With DFT-LDA, we obtain for Ruddlesden-Popper Sr4Zr3O10 ((001) film at +2% biaxial strain, space group P21/c, the ideal Ruddlesden-Popper cell's axes a ≤ b) (remark: the same calculation in PBEsol on the r2SCAN+rVV10 structure missed its lab check; the Ruddlesden-Popper cell can't hold tilts that may lower it) an electronic dielectric constant along a of 4.45, an optical dielectric constant along the b axis of 4.45 and a high-frequency dielectric constant along c of 4.40.
With DFT-LDA, we obtain for Dy-doped anatase TiO2 with 1 Dy on the Ti sublattice and 1 H at interstitial sites per 16 f.u. (most favorable arrangement found, P1 symmetry, no external stress, a ≤ b in the ideal anatase frame) (remark: the same calculation in PBEsol on the r2SCAN+rVV10 structure missed its lab check) an electronic dielectric constant along a of 6.43, an optical dielectric constant along the b axis of 6.61 and a high-frequency dielectric constant along c of 5.98.
With DFT-LDA, we obtain for (Sc + Cl)-doped rutile TiO2 (16-f.u. cell, 1 Ti replaced with Sc, 1 O replaced with Cl) (most stable of the configurations tested, unstressed, monoclinic Cm, axes as in ideal rutile with a ≤ b) (remark: the same calculation in PBEsol on the r2SCAN+rVV10 structure missed its lab check; the rutile cell can't hold a distortion that may lower it) an electronic dielectric constant along a of 6.84, an optical dielectric constant along the b axis of 6.84 and a high-frequency dielectric constant along c of 8.17.
With PBEsol on r2SCAN+rVV10 geometries, we obtain for a perovskite BaTiO3 supercell of 8 formula units with 1 Ba replaced by La and another 1 by Na (zero-stress geometry with Cm symmetry, lowest-energy atomic arrangement found, axes chosen so that a_pc ≤ b_pc ≤ c_pc) (remark: this method missed its lab check) an electronic dielectric constant along a of 6.19, an optical dielectric constant along the b axis of 6.05 and a high-frequency dielectric constant along c of 6.05.
Calculations on perovskite BaTiO3 with 4 Na for Ba and 4 Nb for Ti in 8 formula units (one quasi-random cell, stress-free, space group Cc, pseudocubic axes a ≤ b ≤ c) with PBEsol on r2SCAN+rVV10 geometries (remark: this method missed its lab check) yield an electronic dielectric constant along a of 5.83, an optical dielectric constant along the b axis of 5.60 and a high-frequency dielectric constant along c of 5.60.
Calculations on (Lu + Ta)-doped rutile TiO2 (16-f.u. cell, Ti sites substituted with 1 Lu and 1 Ta) (most stable of the configurations tested, unstressed, monoclinic Cm, axes as in ideal rutile with a ≤ b) with PBEsol on r2SCAN+rVV10 geometries (remark: this method missed its lab check; the rutile cell can't hold a distortion that may lower it) yield an electronic dielectric constant along a of 6.96, an optical dielectric constant along the b axis of 6.96 and a high-frequency dielectric constant along c of 8.21.
Calculations on an anatase-based superlattice with TiO2 and ZrO2 layers parallel to the (100) plane (3/1 layers, no applied stress, P21/m structure, ideal anatase setting) with PBEsol on r2SCAN+rVV10 geometries (remark: this method missed its lab check) yield an electronic dielectric constant along a of 6.25, an optical dielectric constant along the b axis of 6.12 and a high-frequency dielectric constant along c of 5.70.